Calculations on CaAl2SiSn (P3m1) with N12 yield a density of states within about 0.2 eV of the Fermi energy of 0.244 states/eV per atom.

Calculations on SnSi3 (Cmcm) (-3% biaxial strain in the (001) plane, other dimensions held) with AM05 yield a density of states within about 0.2 eV of the Fermi energy of 0.137 states/eV per atom.

Calculations on full-Heusler HfNi₂Sn (#225) with GAM yield a density of states within about 0.2 eV of the Fermi energy of 0.513 states/eV per atom, a Fermi velocity averaged over the Fermi surface of 3.669 10⁵ m/s, an isotropically averaged Drude plasma energy of 3.655 eV and a ⟨ρλ⟩ (orientational average) of 15.56 10⁻¹⁶ Ω m².

With DFT (LDA), we obtain for HfCuNi₃Zn (#160) a density of states within about 0.2 eV of the Fermi energy of 0.614 states/eV per atom.

With mBEEF, we obtain for Cu₂AsTe (#187) (on the lattice of Pd2AsTe) a density of states within about 0.2 eV of the Fermi energy of 0.526 states/eV per atom and a Fermi velocity averaged over the Fermi surface of 7.200 10⁵ m/s.

Calculations on ReIn (#191) (on the lattice of MnIn) with hybrid DFT (HSE06) yield a density of states within about 0.2 eV of the Fermi energy of 0.386 states/eV per atom.

With DFT (r2SCAN), we obtain for Ca2PdGe (Amm2) a density of states within about 0.2 eV of the Fermi energy of 0.557 states/eV per atom, a Fermi velocity averaged over the Fermi surface of 4.045 10⁵ m/s, an isotropically averaged Drude plasma energy of 3.614 eV and a ⟨ρλ⟩ (orientational average) of 19.44 10⁻¹⁶ Ω m².

Calculations on NaO₃ (#4) (+1% uniaxial strain along [001]) with DFT (r2SCAN) yield a density of states within about 0.2 eV of the Fermi energy of 1.140 states/eV per atom, an E(ε) − E(0) of 0.000 meV per atom and a uniaxial stress (tension positive) of 0.191 GPa.

With r2SCAN+D3(BJ), we obtain for TaWSe3Te (P3m1) (+4.5% shear strain between [0001] and [1-100]) a density of states within about 0.2 eV of the Fermi energy of 0.488 states/eV per atom, an E(ε) − E(0) of 1.531 meV per atom and a shear stress component of 0.348 GPa.

Calculations on TaZr₂S₅Se (#156) with DFT (LDA) yield a density of states within about 0.2 eV of the Fermi energy of 0.486 states/eV per atom.

With DFT (r2SCAN), we obtain for InAlNSb (R3m) a density of states within about 0.2 eV of the Fermi energy of 0.390 states/eV per atom.

With HISS+SOC, we obtain for MgPt2Al (I4/mmm) a density of states within about 0.2 eV of the Fermi energy of 0.163 states/eV per atom and a Fermi velocity averaged over the Fermi surface of 13.23 10⁵ m/s.